Calculated properties

CuNi3Al4 (space group No. 65) was studied in GGA-PBEsol (remark: without LO-TO splitting), where its highest-frequency Γ mode without LO–TO splitting equals 371 cm^-1.
Within r²SCAN, Mg2AgAlTe4 (space group No. 121) (remark: without LO-TO splitting) is found to have a highest-frequency Γ mode without LO–TO splitting of 307 cm^-1.
Within r²SCAN+D3(BJ), WSeCl4 (space group No. 2) (using the WSCl4 cell parameters) (remark: without LO-TO splitting) is found to have a highest-frequency Γ mode without LO–TO splitting of 388 cm^-1.
MgTi2Cu3 (space group No. 123) (using the MgTi2Pd3 cell parameters) was studied in EAM (force field) (remark: doubtful: it relaxed to a cell whose proportions differ from the given one's by over 8%; without LO-TO splitting), where its highest-frequency Γ mode without LO–TO splitting equals 246 cm^-1.